BiP<sub>5</sub> (space group P2<sub>1</sub>/m, no. 11), p-type transport | r²SCAN+SOC (remark: The undoped crystal's own electrons and holes change the coefficient by 10 μV/K or more up to 10²⁰ per cm³ at 300 K, up to 10²⁰ at 600 K and up to 10²⁰ at 900 K, and the second set's often at heavier doping and lower temperature too. Those values, of which some even have their sign reversed, hang on the overlap, and on giving electrons and holes the same relaxation time. r2SCAN can close a real gap. HSE06 gives these bands no gap) | Seebeck coefficient S at T = 600 K and doping concentration 1e+18 cm⁻³: -8 μV K⁻¹ | Seebeck coefficient S at T = 600 K and doping concentration 1e+19 cm⁻³: -7 μV K⁻¹ | Seebeck coefficient S at T = 600 K and doping concentration 1e+20 cm⁻³: 11 μV K⁻¹ | Seebeck coefficient S at T = 600 K and doping concentration 1e+21 cm⁻³: 38 μV K⁻¹
BaP2 (space group P21/c), holes | HSE06+SOC | Seebeck coefficient S at T = 600 K and doping concentration 1e+18 cm⁻³: 695 μV K⁻¹ | Seebeck coefficient S at T = 600 K and doping concentration 1e+19 cm⁻³: 498 μV K⁻¹ | Seebeck coefficient S at T = 600 K and doping concentration 1e+20 cm⁻³: 305 μV K⁻¹ | Seebeck coefficient S at T = 600 K and doping concentration 1e+21 cm⁻³: 136 μV K⁻¹
silver(I) arsenate (Ag<sub>3</sub>AsO<sub>4</sub>) (space group P-43n, no. 218), n-type carriers | HSE06+SOC | Seebeck coefficient S at T = 600 K and doping concentration 1e+18 cm⁻³: -438 μV K⁻¹ | Seebeck coefficient S at T = 600 K and doping concentration 1e+19 cm⁻³: -245 μV K⁻¹ | Seebeck coefficient S at T = 600 K and doping concentration 1e+20 cm⁻³: -88 μV K⁻¹
strontium bromide (SrBr<sub>2</sub>) (space group Pnma, no. 62), n-type carriers | r²SCAN+SOC | Seebeck coefficient S at T = 600 K and doping concentration 1e+18 cm⁻³: -459 μV K⁻¹ | Seebeck coefficient S at T = 600 K and doping concentration 1e+19 cm⁻³: -268 μV K⁻¹ | Seebeck coefficient S at T = 600 K and doping concentration 1e+20 cm⁻³: -132 μV K⁻¹ | Seebeck coefficient S at T = 600 K and doping concentration 1e+21 cm⁻³: -102 μV K⁻¹
TiCu<sub>4</sub>Te<sub>4</sub> (space group I-42m, no. 121), n-type carriers | r²SCAN+SOC (remark: The undoped crystal's own electrons and holes change the coefficient by 10 μV/K or more up to 10¹⁹ per cm³ at 900 K, and the second set's often at heavier doping and lower temperature too. Those values hang on the gap, and on giving electrons and holes the same relaxation time. r2SCAN usually makes a gap too narrow. HSE06 gives these bands a gap of 1.47 eV) | Seebeck coefficient S at T = 600 K and doping concentration 1e+18 cm⁻³: -692 μV K⁻¹ | Seebeck coefficient S at T = 600 K and doping concentration 1e+19 cm⁻³: -495 μV K⁻¹ | Seebeck coefficient S at T = 600 K and doping concentration 1e+20 cm⁻³: -301 μV K⁻¹ | Seebeck coefficient S at T = 600 K and doping concentration 1e+21 cm⁻³: -138 μV K⁻¹
MoYB<sub>4</sub> (space group Pbam, no. 55), n-type carriers | r²SCAN+SOC (remark: The undoped crystal's own electrons and holes change the coefficient by 10 μV/K or more up to 10¹⁸ per cm³ at 300 K, up to 10¹⁹ at 600 K and up to 10²⁰ at 900 K, and the second set's often at heavier doping and lower temperature too. Those values hang on the gap, and on giving electrons and holes the same relaxation time. r2SCAN usually makes a gap too narrow. HSE06 gives these bands a gap of 0.54 eV) | Seebeck coefficient S at T = 600 K and doping concentration 1e+18 cm⁻³: -14 μV K⁻¹ | Seebeck coefficient S at T = 600 K and doping concentration 1e+19 cm⁻³: -195 μV K⁻¹ | Seebeck coefficient S at T = 600 K and doping concentration 1e+20 cm⁻³: -302 μV K⁻¹ | Seebeck coefficient S at T = 600 K and doping concentration 1e+21 cm⁻³: -133 μV K⁻¹
lanthanum diselenide (LaSe<sub>2</sub>) (space group P2<sub>1</sub>/c, no. 14), n-type carriers | r²SCAN+SOC (remark: The undoped crystal's own electrons and holes change the coefficient by 10 μV/K or more up to 10¹⁸ per cm³ at 600 K and up to 10¹⁹ at 900 K, and the second set's often at heavier doping and lower temperature too. Those values, of which some even have their sign reversed, hang on the gap, and on giving electrons and holes the same relaxation time. r2SCAN usually makes a gap too narrow. HSE06 gives these bands a gap of 0.66 eV) | Seebeck coefficient S at T = 600 K and doping concentration 1e+18 cm⁻³: -148 μV K⁻¹ | Seebeck coefficient S at T = 600 K and doping concentration 1e+19 cm⁻³: -276 μV K⁻¹ | Seebeck coefficient S at T = 600 K and doping concentration 1e+20 cm⁻³: -111 μV K⁻¹
Ca<sub>2</sub>Sr<sub>3</sub>Si<sub>2</sub>N<sub>6</sub> (space group C2/c, no. 15), n-type carriers | r²SCAN+SOC | Seebeck coefficient S at T = 600 K and doping concentration 1e+18 cm⁻³: -486 μV K⁻¹ | Seebeck coefficient S at T = 600 K and doping concentration 1e+19 cm⁻³: -291 μV K⁻¹ | Seebeck coefficient S at T = 600 K and doping concentration 1e+20 cm⁻³: -120 μV K⁻¹
chalcopyrite-type ZGP, p-type transport | HSE06+SOC | Seebeck coefficient S at T = 600 K and doping concentration 1e+18 cm⁻³: 604 μV K⁻¹ | Seebeck coefficient S at T = 600 K and doping concentration 1e+19 cm⁻³: 408 μV K⁻¹ | Seebeck coefficient S at T = 600 K and doping concentration 1e+20 cm⁻³: 225 μV K⁻¹ | Seebeck coefficient S at T = 600 K and doping concentration 1e+21 cm⁻³: 80 μV K⁻¹
CoMoB (space group Pnma, no. 62), p-type transport | r²SCAN+SOC (remark: The undoped crystal's own electrons and holes change the coefficient by 10 μV/K or more up to 10²¹ per cm³ at 300 K, up to 10²¹ at 600 K and up to 10²¹ at 900 K, and the second set's often at heavier doping and lower temperature too. Those values hang on the overlap, and on giving electrons and holes the same relaxation time. r2SCAN can close a real gap. HSE06 gives these bands no gap) | Seebeck coefficient S at T = 600 K and doping concentration 1e+18 cm⁻³: 7 μV K⁻¹ | Seebeck coefficient S at T = 600 K and doping concentration 1e+19 cm⁻³: 7 μV K⁻¹ | Seebeck coefficient S at T = 600 K and doping concentration 1e+20 cm⁻³: 9 μV K⁻¹ | Seebeck coefficient S at T = 600 K and doping concentration 1e+21 cm⁻³: 20 μV K⁻¹
Tl2TeBr6 (space group P4/mnc), electrons | r²SCAN+SOC | Seebeck coefficient S at T = 600 K and doping concentration 1e+18 cm⁻³: -616 μV K⁻¹ | Seebeck coefficient S at T = 600 K and doping concentration 1e+19 cm⁻³: -418 μV K⁻¹ | Seebeck coefficient S at T = 600 K and doping concentration 1e+20 cm⁻³: -232 μV K⁻¹ | Seebeck coefficient S at T = 600 K and doping concentration 1e+21 cm⁻³: -82 μV K⁻¹
AgTaTeO6 (space group P-31c), electrons | HSE06+SOC | Seebeck coefficient S at T = 600 K and doping concentration 1e+18 cm⁻³: -616 μV K⁻¹ | Seebeck coefficient S at T = 600 K and doping concentration 1e+19 cm⁻³: -418 μV K⁻¹ | Seebeck coefficient S at T = 600 K and doping concentration 1e+20 cm⁻³: -222 μV K⁻¹ | Seebeck coefficient S at T = 600 K and doping concentration 1e+21 cm⁻³: -52 μV K⁻¹
AgRhSe2 (space group R-3m), electrons | HSE06+SOC | Seebeck coefficient S at T = 600 K and doping concentration 1e+18 cm⁻³: -569 μV K⁻¹ | Seebeck coefficient S at T = 600 K and doping concentration 1e+19 cm⁻³: -375 μV K⁻¹ | Seebeck coefficient S at T = 600 K and doping concentration 1e+20 cm⁻³: -188 μV K⁻¹ | Seebeck coefficient S at T = 600 K and doping concentration 1e+21 cm⁻³: -63 μV K⁻¹
Zn2Te3O8 (space group C2/c), electrons | HSE06+SOC | Seebeck coefficient S at T = 600 K and doping concentration 1e+18 cm⁻³: -723 μV K⁻¹ | Seebeck coefficient S at T = 600 K and doping concentration 1e+19 cm⁻³: -525 μV K⁻¹ | Seebeck coefficient S at T = 600 K and doping concentration 1e+20 cm⁻³: -327 μV K⁻¹ | Seebeck coefficient S at T = 600 K and doping concentration 1e+21 cm⁻³: -129 μV K⁻¹
TlSbP<sub>2</sub>S<sub>6</sub> (space group P2<sub>1</sub>, no. 4), n-type carriers | r²SCAN+SOC | Seebeck coefficient S at T = 600 K and doping concentration 1e+18 cm⁻³: -679 μV K⁻¹ | Seebeck coefficient S at T = 600 K and doping concentration 1e+19 cm⁻³: -481 μV K⁻¹ | Seebeck coefficient S at T = 600 K and doping concentration 1e+20 cm⁻³: -288 μV K⁻¹ | Seebeck coefficient S at T = 600 K and doping concentration 1e+21 cm⁻³: -119 μV K⁻¹
SnGaInF<sub>6</sub> (space group P3m1, no. 156), n-type carriers | HSE06+SOC | Seebeck coefficient S at T = 600 K and doping concentration 1e+18 cm⁻³: -565 μV K⁻¹ | Seebeck coefficient S at T = 600 K and doping concentration 1e+19 cm⁻³: -369 μV K⁻¹ | Seebeck coefficient S at T = 600 K and doping concentration 1e+20 cm⁻³: -193 μV K⁻¹ | Seebeck coefficient S at T = 600 K and doping concentration 1e+21 cm⁻³: -82 μV K⁻¹